DFT results

## AuSbF8 [P-1]
r²SCAN+D4 results
magnetic moment: 0.00 μB/atom

## AlHSe [C2/m]
r²SCAN+rVV10 results
average volume per atom: 16.9 Å3/atom

## LaGdAu [Amm2]
r2SCAN meta-GGA results
mass density: 9.31 g cm⁻³
energy above the convex hull of competing phases: 30 meV/atom
energy of cohesion: 4.38 eV/atom
density of states at the Fermi energy: 0.94 per eV per atom

## Sr2Mn2SbAs3 [Imm2]
r2SCAN meta-GGA results
formation energy per atom: -0.92 eV/atom

## YAcO2Cl2 [Pmma]
r2SCAN meta-GGA results
magnetic moment: 0.00 μB/atom

## Be2PO2F5 [Cm]
DFT (PBE) results
magnetic moment: 0.00 μB/atom

## WSb2O6 [Pc]
r²SCAN+D4 results
mass density: 6.89 g cm⁻³
energy above the convex hull of competing phases: -30 meV/atom
measured: WSb2O6 (tungstibite, P21212): density = 6.9 g/cm³ (single crystal)

## Pt2CoGa [P4/mmm]
r2SCAN meta-GGA results
modulus of rigidity: 68 GPa
E-modulus: 184 GPa